DFT results

## monoclinic HfO2 (P21/c), interstitial Ru, charge 0, atom: Hf with 7 O at 2.13 to 2.26 Å and 1 Ru at 2.46 Å, 2.5 Å from the defect
r2SCAN ΔSCF results
remark: such values missed their lab check, which had only other elements; the frozen core may make Hf's shifts 10 to 20% too large
initial-state component of the hafnium 4f XPS chemical shift, referenced to the defect-free host: -0.28 eV

## m-HfO2(001) on a-SiO2, Hf atom (bonded to 6 O at 2.10 to 2.52 Å and 1 Hf at 3.81 Å; 1.9 Å from the defect's centre; 1.4 Å into the monoclinic HfO2 from the interface) at an O vacancy (charge -1; spin moment 1 μB; 1.5 Å into the monoclinic HfO2 from the interface) in a stack
PBEsol ΔSCF on HSE06 geometries results
remark: atoms' shifts narrowly missed their lab check; one small model of the interface; the frozen core made Hf's shifts 21% too large in test molecules
Hf 4f chemical shift due to initial-state effects, relative to the same atom in the defect-free system: -0.87 eV
final-state contribution to the Hf 4f core-level shift relative to the same atom without the defect: -0.81 eV

## HfZrO4 (Pc), vacancy of O next to interstitial H, polar orthorhombic phase, Hf and Zr in alternate (001) planes, charge -3, on the O site with 2 Zr at 2.04 to 2.16 Å and 1 Hf at 2.13 Å, atom: Hf with 1 H at 2.04 Å and 6 O at 2.04 to 2.22 Å, 2.0 Å from the defect
r2SCAN ΔSCF results
remark: such values missed their lab check, which had only other elements; the frozen core may make Hf's shifts 10 to 20% too large
initial-state component of the hafnium 4f XPS chemical shift, referenced to the defect-free host: -0.28 eV